Compound	Space group	Case	Functional	Remark	Highest phonon wavenumber at q = 0 (without LO–TO splitting) [cm⁻¹]
GaAl6NAs6	Imm2	-	GFN1-xTB (tight binding)	without LO-TO splitting	398
RbLuSe2	R-3m	+6.75% shear strain between [11-20] and [1-100]	SevenNet-0 (machine-learned potential)	without LO-TO splitting	160